Simulation summary

When magnesium hafnate (MgHfO3) (R3c) (T = 600 K) is calculated with DFT-r2SCAN, the lattice thermal conductivity is 5.4 W/(m K), the isotopically pure lattice thermal conductivity is 5.4 W/(m K), the lattice thermal conductivity in 100 nm grains is 3.9 W/(m K), the lattice thermal diffusivity is 1.6 mm²/s, the isochoric heat capacity is 3.38 MJ/(m³ K) and the heat capacity weighted anharmonic linewidth percent of frequency is 3.2.
We ran DFT-r2SCAN on the lanthanum scandium vanadium sulfide La2ScVS6 (P2_1/c) and found that its calculated band gap is 0.19 eV.
We ran DFT-r2SCAN on As4 Hf1 Ni3 Pd1 Ti2 (Pm) (T = 600 K) (remark: metallic, and in good metals electrons carry most of the heat; the lattice part leaves out scattering by electrons, so may be too high) and found that its lattice thermal conductivity (a) is 1.7 W/(m K), its lattice thermal conductivity (b) is 2.6 W/(m K) and its lattice thermal conductivity (c) is 2.3 W/(m K).
When BaSr2CrO5 (I4/mcm) is calculated with r²SCAN+U and HSE06, the highest polar longitudinal frequency is 796 cm-1.